Simulation summary

When tetragonal Hf$_{2}$SrBaO$_{6}$ [P4/mmm] is calculated with PBEsol (remark: doubtful), the hole effective mass (harmonic mean over directions) is 1.191 m0. When hexagonal boron nitride (+2.4% [1$\bar{1}$00] uniaxial strain) is calculated with LDA, the energy difference ΔE with respect to the unstrained lattice is 13.03 meV atom⁻¹ and the uniaxial tensile stress (negative in compression) is 20.06 GPa. We ran PBEsol on ordered AlIn0.5Ga0.5O3 [R3] (P = 6 GPa) and found that its electron band mass is 0.30 m0. When orthorhombic MoW$_{2}$O$_{9}$ [Cmmm] (-1.5% (100) biaxial strain) is calculated with HSE06@PBE, the theoretical E$_{gap}$ is 1.92 eV. When rock-salt zinc monoxide is calculated with PBE0@PBE, the theoretical lowest direct bandgap is 4.048 eV. Experimentally, ZnO (adamantine, P63mc) has a band gap of 3.3 eV (300 K). When orthorhombic Nb$_{2}$RuVO$_{8}$ [Immm] (-1% (001) biaxial strain) is calculated with PBEsol (remark: doubtful), the electronic DOS in a window of about ±0.4 eV centered on the Fermi energy is 0.506 states/eV per atom, the spin polarization P close to the Fermi level is 54.39 %, the largest atomic spin magnetic moment is 1.020 μB, the energy difference ΔE with respect to the unstrained lattice is 4.441 meV atom⁻¹ and the average in-plane stress (tensile positive) is -6.135 GPa. We ran r2SCAN on InGaN2 [P3m1] (+3% biaxial strain in the (11-20) plane, other dimensions held) and found that its hole effective mass (harmonic mean over directions) is 0.131 m0, its energy difference ΔE with respect to the unstrained lattice is 26.60 meV atom⁻¹ and its average in-plane stress (tensile positive) is 10.13 GPa. When trigonal PtFe$_{3}$SeTe$_{3}$ [P3m1] is calculated with PBEsol (remark: doubtful), the formation enthalpy is -0.02 eV/atom.